GGA-PBE gives the Te_As defect (next to 1 Al and 3 Ga) in CuPt-ordered GaAlAs2 (1 in every 14 substituted) (remark: doubtful) a substitution energy of 0.95 eV. AM05 gives the In_Ge defect in B20 cobalt monogermanide (1 in every 16 substituted) (remark: doubtful: it includes the strain energy of another functional's geometry) a substitution energy of 1.23 eV. GGA-PBE gives the Ga_Al defect in Sc2InAlN4 in C2/m (1 in every 4 substituted) a substitution energy of 2.07 eV. GGA-PBEsol predicts that Sn substituting for Ti (site 2 of 2) in ZrTi4N5 in C2/m (1 in 12) has a substitution energy of 6.40 eV. GGA-PBEsol predicts that a substitutional vanadium impurity at the W site in WReO6 in P4/mmm (1 in every 4 substituted) (remark: doubtful) has a substitution energy of 0.96 eV. PBE+D3(BJ) predicts that Hg substituting for Ga (site 3 of 4) in InGa4Sb5 in Cm (1 in 12) (remark: doubtful: it includes the strain energy of another functional's geometry) has a substitution energy of 0.78 eV. r²SCAN predicts that the B_Sn defect in Sn3SiGe4 in P-43m (1 in every 12 substituted) has a substitution energy of 1.14 eV. PET-OMat-S (machine-learned potential) gives the Mn_Ti defect in H-phase Ti2AlC (1 in every 16 substituted) a substitution energy of 1.29 eV. MACE-MPA-0 (machine-learned potential) predicts that the Sb_Pb defect (site 6 of 6) in Pb6SSe3Te2 in P3m1 (1 in every 18 substituted) has a substitution energy of 0.95 eV. MACE-MPA-0 (machine-learned potential) gives the Se_I defect in InVP2I2 in P-6m2 (1 in every 8 substituted) (remark: doubtful: it includes the strain energy of another functional's geometry) a substitution energy of 0.00 eV. SCAN predicts that the Si_N defect in wurtzite boron nitride (biaxial ε_∥ = -0.75% on (0001), doping level 1/18) (remark: doubtful: it includes the strain energy of another functional's geometry) has a substitution energy of 12.47 eV. DFT-LDA predicts that the Te_Sb defect in Al4P2AsSb in R3m (1 in every 4 substituted) (remark: doubtful: it includes the strain energy of another functional's geometry) has a substitution energy of 0.02 eV. GGA-PBE gives the Al_Ni defect in dinickel orthosilicate in Fd-3m (1 in every 8 substituted) a substitution energy of -4.11 eV. GGA-PBE predicts that the Si_As defect (next to 4 In) in In2GaAs2Sb in P3m1 (1 in every 8 substituted) has a substitution energy of 1.11 eV. GGA-PBE gives Zr substituting for Y in LaYAl2O6 in R32 (1 in 4) a substitution energy of 3.38 eV. r²SCAN predicts that In substituting for Si in MgZnSiO4 in Imma (1 in 8) has a substitution energy of 4.50 eV. GGA-PBE predicts that the N_O defect in alpha-aluminum(III) oxide in R-3c (1 in every 24 substituted) has a substitution energy of 5.50 eV. GGA-PBEsol gives the Co_Pd defect (9-fold site) in YPdAl in P31m (1 in every 9 substituted) a substitution energy of 1.47 eV. DFT-LDA gives the Ge_Ga defect in CdZnGa4O8 in F-43m (1 in every 8 substituted) (remark: doubtful: it includes the strain energy of another functional's geometry) a substitution energy of 1.71 eV. SevenNet-l3i5+D3(BJ) (machine-learned potential) predicts that the Ge_Al defect (site 1 of 2) in Al2B3N5 in Cm (1 in every 6 substituted) has a substitution energy of 2.85 eV. DFT-LDA predicts that In substituting for Sn in SnGe7 in P3m1 (1 in 4) (remark: doubtful: it includes the strain energy of another functional's geometry) has a substitution energy of 0.22 eV. GGA-PBEsol gives the Cd_Al defect in MoAlB MAB phase (1 in every 10 substituted) a substitution energy of 1.56 eV. r²SCAN predicts that the Ge_Al defect in ScInAl2O6 in P-3m1 (1 in every 6 substituted) (remark: doubtful: it includes the strain energy of another functional's geometry) has a substitution energy of 5.99 eV. DFT-LDA gives the Ti_Nb defect in D019 NbCo3 (1 in every 6 substituted) (remark: doubtful: it includes the strain energy of another functional's geometry) a substitution energy of 0.24 eV. r²SCAN+rVV10 predicts that the Pb_Zr defect in ZrTi3N4 in Pm-3m (1 in every 4 substituted) (remark: doubtful: it includes the strain energy of another functional's geometry) has a substitution energy of 8.92 eV. TPSS predicts that the In_Tl defect in Mo3TlTe3 in P63/m (1 in every 4 substituted) (remark: doubtful: it includes the strain energy of another functional's geometry) has a substitution energy of 0.32 eV. GGA-PBE gives the C_P defect (site 2 of 3) in a sheet of silicon monophosphide (1 in every 18 substituted) a substitution energy of 1.68 eV. PET-OMat-S (machine-learned potential) gives the Nb_Ta defect in TiTaCN in R3m (1 in every 7 substituted) a substitution energy of 0.20 eV. PET-MAD-S 1.6 (machine-learned potential) predicts that the Ir_Pt defect in pyrite-type platinum diantimonide (1 in every 8 substituted) has a substitution energy of 0.16 eV. DFT-LDA predicts that the Cd_Li defect in LiPt2 in Fd-3m (1 in every 8 substituted) (remark: doubtful: it includes the strain energy of another functional's geometry) has a substitution energy of 0.38 eV. revPBE predicts that the Ga_Al defect (site 2 of 3) in Hf8Al3Ge in P422 (1 in every 6 substituted) (remark: doubtful: it includes the strain energy of another functional's geometry) has a substitution energy of -0.16 eV. r²SCAN gives Mn substituting for Sc (site 1 of 3) in Sc5InN6 in Cmmm (1 in 10) a substitution energy of 3.84 eV.